SrGa₁₂O₁₉ in P6₃mc by r2SCAN => E_form -2.17 eV atom⁻¹
Ba₂La₄CuPtO₁₀ in Cmmm by r2SCAN+U+rVV10 => E_form -2.98 eV atom⁻¹
Cd2Sn2As3P in C2 by HSE06 => E_form -0.18 eV atom⁻¹
Y₂SiSe in I4₁/amd by r2SCAN+rVV10 => E_form -1.54 eV atom⁻¹
CsInH₄ in I4₁/amd by r2SCAN => E_form -0.15 eV atom⁻¹
Rh₂Te₃ in R3̄c by r2SCAN => E_form -0.44 eV atom⁻¹
MnSnO₃ in R3c by r2SCAN => E_form -1.86 eV atom⁻¹
Rb2Th(AsO4)2 in P21/c by r2SCAN+rVV10 => E_form -2.35 eV atom⁻¹
Na₂PtH₆ in Fm3̄m by r2SCAN => E_form -0.44 eV atom⁻¹
ScNi₄Si in Cmmm by r2SCAN => E_form -0.58 eV atom⁻¹
Zn₄MnS₅ in P3m1 by r2SCAN => E_form -1.00 eV atom⁻¹
Mg₃V₂O₈ in Cmce by r2SCAN => E_form -2.86 eV atom⁻¹
Sr₆BiAl(BO₃)₆ in R3̄ by r2SCAN => E_form -2.93 eV atom⁻¹
Zr₂Mn₄P₃ in Amm2 by r2SCAN => E_form -0.88 eV atom⁻¹
AgSbTe in Pnma by r2SCAN+rVV10 => E_form -0.01 eV atom⁻¹
CrP₂O₇ in P2₁ by HSE06 => E_form -2.15 eV atom⁻¹